When orthorhombic CuPt9CsSiAs2 in Amm2 is calculated with a learned potential, harmonic, on a structure that the potential relaxed and DFT didn't, the wavenumber of the lowest-lying q = 0 optical phonon computed with an ML potential (negative for an unstable mode) is 34 cm⁻¹, the MLIP highest zone-center phonon frequency without the non-analytical correction is 387 cm⁻¹, the lowest phonon frequency at cell-doubling wavevectors from a machine-learning potential (negative if imaginary) is 15 cm⁻¹, the MLIP minimum phonon frequency ω_min (negative if imaginary, otherwise 0) is 0 cm⁻¹, the maximum phonon frequency (machine-learning potential) is 387 cm⁻¹ and the first moment of the normalised phonon DOS from a machine-learned potential is 143 cm⁻¹.
When orthorhombic ordered Na0.5Li1.5BeF4 in Ima2 (element: Li) is calculated with a learned potential, harmonic, on a structure that the potential relaxed and DFT didn't, the wavenumber of the lowest-lying q = 0 optical phonon computed with an ML potential (negative for an unstable mode) is 50 cm⁻¹, the MLIP highest zone-center phonon frequency without the non-analytical correction is 947 cm⁻¹, the lowest phonon frequency at cell-doubling wavevectors from a machine-learning potential (negative if imaginary) is 40 cm⁻¹, the MLIP minimum phonon frequency ω_min (negative if imaginary, otherwise 0) is 0 cm⁻¹, the maximum phonon frequency (machine-learning potential) is 985 cm⁻¹ and the first moment of the normalised phonon DOS from a machine-learned potential is 362 cm⁻¹.
When TiSiO4 in Cmcm is calculated with a learned potential, harmonic, on a structure that the potential relaxed and DFT didn't, the wavenumber of the lowest-lying q = 0 optical phonon computed with an ML potential (negative for an unstable mode) is 52 cm⁻¹, the MLIP highest zone-center phonon frequency without the non-analytical correction is 1030 cm⁻¹, the lowest phonon frequency at cell-doubling wavevectors from a machine-learning potential (negative if imaginary) is 3 cm⁻¹, the MLIP minimum phonon frequency ω_min (negative if imaginary, otherwise 0) is 0 cm⁻¹, the maximum phonon frequency (machine-learning potential) is 1174 cm⁻¹ and the first moment of the normalised phonon DOS from a machine-learned potential is 489 cm⁻¹.
When hexagonal Ga19Pt8Sc3 in P63/mmc (element: Sc) is calculated with a learned potential, harmonic, on a structure that the potential relaxed and DFT didn't, the wavenumber of the lowest-lying q = 0 optical phonon computed with an ML potential (negative for an unstable mode) is 40 cm⁻¹, the MLIP highest zone-center phonon frequency without the non-analytical correction is 265 cm⁻¹, the lowest phonon frequency at cell-doubling wavevectors from a machine-learning potential (negative if imaginary) is 23 cm⁻¹, the MLIP minimum phonon frequency ω_min (negative if imaginary, otherwise 0) is 0 cm⁻¹, the maximum phonon frequency (machine-learning potential) is 266 cm⁻¹ and the first moment of the normalised phonon DOS from a machine-learned potential is 150 cm⁻¹.
We ran a learned potential, harmonic, on a structure that the potential relaxed and DFT didn't on tetragonal Cd10AgLa in I41/amd (element: La) and found that its wavenumber of the lowest-lying q = 0 optical phonon computed with an ML potential (negative for an unstable mode) is 20 cm⁻¹, its MLIP highest zone-center phonon frequency without the non-analytical correction is 174 cm⁻¹, its lowest phonon frequency at cell-doubling wavevectors from a machine-learning potential (negative if imaginary) is 8 cm⁻¹, its MLIP minimum phonon frequency ω_min (negative if imaginary, otherwise 0) is 0 cm⁻¹, its maximum phonon frequency (machine-learning potential) is 174 cm⁻¹ and its first moment of the normalised phonon DOS from a machine-learned potential is 95 cm⁻¹.
We ran a learned potential, harmonic, on a structure that the potential relaxed and DFT didn't on tetragonal Cu2CaO2 in I41/amd and found that its wavenumber of the lowest-lying q = 0 optical phonon computed with an ML potential (negative for an unstable mode) is 73 cm⁻¹, its MLIP highest zone-center phonon frequency without the non-analytical correction is 641 cm⁻¹, its lowest phonon frequency at cell-doubling wavevectors from a machine-learning potential (negative if imaginary) is -26 cm⁻¹, its MLIP minimum phonon frequency ω_min (negative if imaginary, otherwise 0) is -26 cm⁻¹ and its maximum phonon frequency (machine-learning potential) is 712 cm⁻¹.
When rhombohedral MnKAsO4 in R-3 is calculated with a learned potential, harmonic, on a structure that the potential relaxed and DFT didn't, the wavenumber of the lowest-lying q = 0 optical phonon computed with an ML potential (negative for an unstable mode) is 94 cm⁻¹, the MLIP highest zone-center phonon frequency without the non-analytical correction is 917 cm⁻¹, the lowest phonon frequency at cell-doubling wavevectors from a machine-learning potential (negative if imaginary) is 28 cm⁻¹, the MLIP minimum phonon frequency ω_min (negative if imaginary, otherwise 0) is 0 cm⁻¹, the maximum phonon frequency (machine-learning potential) is 921 cm⁻¹ and the first moment of the normalised phonon DOS from a machine-learned potential is 352 cm⁻¹.
When NaAuSn2Cl6 in Pa-3 is calculated with a learned potential, harmonic, on a structure that the potential relaxed and DFT didn't, the wavenumber of the lowest-lying q = 0 optical phonon computed with an ML potential (negative for an unstable mode) is 10 cm⁻¹, the MLIP highest zone-center phonon frequency without the non-analytical correction is 357 cm⁻¹, the lowest phonon frequency at cell-doubling wavevectors from a machine-learning potential (negative if imaginary) is 14 cm⁻¹, the MLIP minimum phonon frequency ω_min (negative if imaginary, otherwise 0) is 0 cm⁻¹, the maximum phonon frequency (machine-learning potential) is 358 cm⁻¹ and the first moment of the normalised phonon DOS from a machine-learned potential is 149 cm⁻¹.
We ran a learned potential, harmonic, on a structure that the potential relaxed and DFT didn't on CuMo2O7 in P-1 and found that its wavenumber of the lowest-lying q = 0 optical phonon computed with an ML potential (negative for an unstable mode) is 63 cm⁻¹, its MLIP highest zone-center phonon frequency without the non-analytical correction is 1005 cm⁻¹, its lowest phonon frequency at cell-doubling wavevectors from a machine-learning potential (negative if imaginary) is 25 cm⁻¹, its MLIP minimum phonon frequency ω_min (negative if imaginary, otherwise 0) is 0 cm⁻¹, its maximum phonon frequency (machine-learning potential) is 1013 cm⁻¹ and its first moment of the normalised phonon DOS from a machine-learned potential is 393 cm⁻¹.
We ran a learned potential, harmonic, on a structure that the potential relaxed and DFT didn't on tetragonal AgLa3 in I4/mcm and found that its wavenumber of the lowest-lying q = 0 optical phonon computed with an ML potential (negative for an unstable mode) is -23 cm⁻¹, its MLIP highest zone-center phonon frequency without the non-analytical correction is 129 cm⁻¹, its lowest phonon frequency at cell-doubling wavevectors from a machine-learning potential (negative if imaginary) is -10 cm⁻¹, its MLIP minimum phonon frequency ω_min (negative if imaginary, otherwise 0) is -23 cm⁻¹ and its maximum phonon frequency (machine-learning potential) is 129 cm⁻¹.
We ran a learned potential, harmonic, on a structure that the potential relaxed and DFT didn't on Al2TiO5 in P-1 and found that its wavenumber of the lowest-lying q = 0 optical phonon computed with an ML potential (negative for an unstable mode) is 120 cm⁻¹, its MLIP highest zone-center phonon frequency without the non-analytical correction is 892 cm⁻¹, its lowest phonon frequency at cell-doubling wavevectors from a machine-learning potential (negative if imaginary) is 80 cm⁻¹, its maximum phonon frequency (machine-learning potential) is 1000 cm⁻¹, its first moment of the normalised phonon DOS from a machine-learned potential is 469 cm⁻¹ and its ZPE (MLIP) is 87.2 meV atom⁻¹.